| Compound | Symmetry | Theory | Vibrational Helmholtz energy A_vib at 50 K [meV per atom] | Vibrational Helmholtz energy A_vib at 100 K [meV per atom] | Vibrational Helmholtz energy A_vib at 200 K [meV per atom] | Vibrational Helmholtz energy A_vib at 298 K [meV per atom] | Vibrational Helmholtz energy A_vib at 600 K [meV per atom] | Vibrational Helmholtz energy A_vib at 1000 K [meV per atom] |
|---|---|---|---|---|---|---|---|---|
| Sc2TeO6 | P321 | r²SCAN | 74 | 73 | 66 | 53 | -23 | -178 |
| half-Heusler TiIrAs | F-43m | r²SCAN | 37 | 34 | 19 | -7 | -127 | -346 |
| SrVTeO6 | P-31c | r²SCAN | 69 | 67 | 58 | 41 | -45 | -215 |
| BiGaO3 | Pcca | r²SCAN | 59 | 56 | 43 | 22 | -79 | -269 |
| ErVO4 | I41/amd | r²SCAN | 72 | 70 | 61 | 43 | -44 | -214 |
| KEr(SO4)2 | P21/c | r²SCAN | 89 | 87 | 77 | 60 | -24 | -186 |
| SrLaAsSe | R3m | r²SCAN+rVV10 | 22 | 17 | -8 | -44 | -198 | -463 |
| SrSc2Si3O10 | P21/m | r²SCAN | 87 | 86 | 79 | 66 | -6 | -154 |
| Ca4SbAsO | I4mm | r²SCAN | 34 | 30 | 12 | -17 | -147 | -379 |
| Na2HPO3 | P21/c | r²SCAN | 100 | 99 | 89 | 72 | -11 | -171 |
| perovskite GdInO3 | - | r²SCAN | 55 | 52 | 40 | 20 | -81 | -272 |
| defect chalcopyrite ZnGa2Te4 | - | r²SCAN+rVV10 | 23 | 16 | -10 | -47 | -205 | -475 |
| Ba2LaRuO6 | R-3 | r²SCAN | 50 | 47 | 32 | 8 | -104 | -309 |
| LiGeNbO5 | Pnma | r²SCAN | 73 | 71 | 63 | 47 | -36 | -200 |
| ordered Mg0.125Cd0.875O | P3m1 | r²SCAN | 50 | 46 | 31 | 7 | -106 | -313 |
| Na3NbO4 | C2/m | r²SCAN | 60 | 58 | 49 | 32 | -59 | -236 |
| natrotantite (Na2Ta4O11) | - | r²SCAN | 66 | 64 | 53 | 35 | -56 | -232 |
| Ca2RhHfO6 | P21/c | r²SCAN | 61 | 59 | 50 | 33 | -56 | -231 |
| RbEu2Br5 | I4/mcm | r²SCAN+rVV10 | 15 | 6 | -26 | -70 | -251 | -550 |
| MgIn2TiO6 | R3 | r²SCAN | 66 | 65 | 57 | 42 | -40 | -205 |
| L-SbOF | - | r²SCAN+rVV10 | 52 | 48 | 33 | 9 | -103 | -308 |
| Ba2CuWO6 | I4/mmm | r²SCAN | 56 | 53 | 41 | 20 | -82 | -275 |
| Mn2Ge3O8 | C2/m | r²SCAN+U | 74 | 73 | 66 | 52 | -24 | -179 |
| Ag4MnTe4 | I-42m | r²SCAN+rVV10 | 16 | 6 | -27 | -72 | -254 | -557 |
| Mg2SeBr2 | R-3m | r²SCAN+rVV10 | 29 | 25 | 4 | -27 | -167 | -411 |
| Y6TeO12 | R-3 | r²SCAN | 64 | 63 | 54 | 38 | -47 | -217 |
| EuCu2Ge2 | I4/mmm | r²SCAN | 25 | 21 | -2 | -35 | -182 | -436 |
| NaLiAl2Te4 | I-4 | r²SCAN+rVV10 | 30 | 24 | 0.0 | -35 | -183 | -438 |
| Na2GeTeO6 | P-31c | r²SCAN | 71 | 70 | 63 | 48 | -32 | -193 |
| Ag2HgSiTe3Se | Cm | r²SCAN+rVV10 | 21 | 12 | -20 | -62 | -237 | -528 |
| Ag3PtF7 | Cm | r²SCAN | 41 | 36 | 15 | -15 | -148 | -381 |
| LaZnAl11O19 | P63mc | r²SCAN | 88 | 88 | 83 | 74 | 12 | -122 |